DFT results

[r2SCAN] TaNbCu2Al2 (space group Amm2), neutral Nb-on-Al antisite (next to 2 Al, 4 Cu, 3 Nb and 3 Ta), 36-atom cell: mean radial displacement of the defect's first coordination shell (positive outward) = 0.026 Å, max. displacement of host atoms = 0.086 Å